Computed values

| crystal | symmetry | functional | result |
|---|---|---|---|
| ScPd6Ge | Amm2 | r²SCAN | imaginary part of the interband dielectric function at 0.5 eV 67; imaginary part of the interband dielectric function at 0.75 eV 43; imaginary part of the interband dielectric function at 1 eV 37; imaginary part of the interband dielectric function at 1.25 eV 39; imaginary part of the interband dielectric function at 1.5 eV 32; imaginary part of the interband dielectric function at 2 eV 21 |
| Y4SeS3 | P63/mmc | r²SCAN | imaginary part of the interband dielectric function at 3 eV 1.7; imaginary part of the interband dielectric function at 5 eV 3.7 |
| BaMg6Tl2 | P4/mmm | r²SCAN | imaginary part of the interband dielectric function at 3 eV 7.4; imaginary part of the interband dielectric function at 5 eV 1.9 |
| Ca3PdAg2 | Cmmm | r²SCAN | imaginary part of the interband dielectric function at 3 eV 3.8; imaginary part of the interband dielectric function at 5 eV 3.3 |
| Ca2RhCu | Amm2 | r²SCAN | imaginary part of the interband dielectric function at 3 eV 8.9; imaginary part of the interband dielectric function at 5 eV 3.3 |
| Ti4CrCo3 | P4/mmm | r²SCAN | imaginary part of the interband dielectric function at 0.5 eV 63; imaginary part of the interband dielectric function at 0.75 eV 37; imaginary part of the interband dielectric function at 1 eV 17; imaginary part of the interband dielectric function at 1.25 eV 16; imaginary part of the interband dielectric function at 1.5 eV 18; imaginary part of the interband dielectric function at 2 eV 21 |
| La2TiPt3Ga4 | P-4m2 | r²SCAN | imaginary part of the interband dielectric function at 0.5 eV 48; imaginary part of the interband dielectric function at 0.75 eV 37; imaginary part of the interband dielectric function at 1 eV 37; imaginary part of the interband dielectric function at 1.25 eV 36; imaginary part of the interband dielectric function at 1.5 eV 26; imaginary part of the interband dielectric function at 2 eV 16 |
| Zr3NiIr2Ga2Al | Amm2 | r²SCAN | imaginary part of the interband dielectric function at 0.5 eV 48; imaginary part of the interband dielectric function at 0.75 eV 21; imaginary part of the interband dielectric function at 1 eV 25; imaginary part of the interband dielectric function at 1.25 eV 26; imaginary part of the interband dielectric function at 1.5 eV 34; imaginary part of the interband dielectric function at 2 eV 24 |
| CaWB3 | P21/m | r²SCAN | imaginary part of the interband dielectric function at 3 eV 11; imaginary part of the interband dielectric function at 5 eV 7.8 |
| Y3Ni2Cu | P4/mmm | r²SCAN | imaginary part of the interband dielectric function at 0.5 eV 51; imaginary part of the interband dielectric function at 0.75 eV 24; imaginary part of the interband dielectric function at 1 eV 16; imaginary part of the interband dielectric function at 1.25 eV 15; imaginary part of the interband dielectric function at 1.5 eV 12; imaginary part of the interband dielectric function at 2 eV 8.0 |
| LaY2AlC | P4/mmm | r²SCAN | imaginary part of the interband dielectric function at 3 eV 9.2; imaginary part of the interband dielectric function at 5 eV 5.9 |
| Ca2Cu4Zn3Al | P-4m2 | r²SCAN | imaginary part of the interband dielectric function at 0.5 eV 101; imaginary part of the interband dielectric function at 0.75 eV 65; imaginary part of the interband dielectric function at 1 eV 37; imaginary part of the interband dielectric function at 1.25 eV 28; imaginary part of the interband dielectric function at 1.5 eV 18; imaginary part of the interband dielectric function at 2 eV 7.8 |
| MgIr2Si2 | I4/mmm | r²SCAN | imaginary part of the interband dielectric function at 3 eV 12; imaginary part of the interband dielectric function at 5 eV 5.8 |
| GdFeCoSi2 | I-4m2 | r²SCAN | imaginary part of the interband dielectric function at 0.5 eV 28; imaginary part of the interband dielectric function at 0.75 eV 37; imaginary part of the interband dielectric function at 1 eV 21; imaginary part of the interband dielectric function at 1.25 eV 18; imaginary part of the interband dielectric function at 1.5 eV 17; imaginary part of the interband dielectric function at 2 eV 13 |
| Ba5Sn4 | C2/m | r²SCAN | imaginary part of the interband dielectric function at 3 eV 11; imaginary part of the interband dielectric function at 5 eV 5.5 |
| HfZrTiZn | P4mm | r²SCAN | imaginary part of the interband dielectric function at 0.5 eV 59; imaginary part of the interband dielectric function at 0.75 eV 39; imaginary part of the interband dielectric function at 1 eV 34; imaginary part of the interband dielectric function at 1.25 eV 38; imaginary part of the interband dielectric function at 1.5 eV 37; imaginary part of the interband dielectric function at 2 eV 18 |